According to r2SCAN meta-GGA, V5B6 (space group Cmmm) has a volume per atom of 8.6 Å3/atom. At the r2SCAN+rVV10 level, CdTe (100) grown on SrMg2Sb2 (10-11) shows a separation work of 0.593 J/m², a shortest interatomic distance across the interface of 2.83 Å and a dipole potential step across the interface of 0.809 eV. According to r2SCAN+rVV10 with HSE06 band edges, the SnS2 (0001)/Hf2N2S (0001) interface, coincidence cell 2 has a valence-band offset (film minus the substrate) of -1.33 eV and a conduction-band offset (film minus the substrate) of -0.797 eV. At the r2SCAN+rVV10 with HSE06 band edges level, Fm-3m BaTe(100) on I4/mmm Sr4P2O(001), fit 2 shows a valence-band offset (film minus the substrate) of -0.655 eV and a conduction-band offset (film minus the substrate) of -0.517 eV. At the r2SCAN meta-GGA level, LiHo2Pt3 (space group C2/m) shows an exothermicity of the reaction with Mg(s) of 0.72 eV per Mg atom and a first-step mass gain due to Mg uptake of 1.3 %. At the r2SCAN+rVV10 with HSE06 band edges level, the Li2Se (110)/cubic CuI (110) interface shows a valence-band offset (film minus the substrate) of -0.990 eV and a conduction-band offset (film minus the substrate) of 0.131 eV. According to r2SCAN+rVV10 with HSE06 band edges, the NaCl (110)/Y2O3 (110) interface has a valence-band offset (film minus the substrate) of -0.0499 eV and a conduction-band offset (film minus the substrate) of 0.957 eV. According to r2SCAN+rVV10, GaP (110) grown on Ba2TiO4 (10-1) has a separation work of 0.968 J/m², a shortest interatomic distance across the interface of 1.89 Å and a dipole potential step across the interface of 1.93 eV.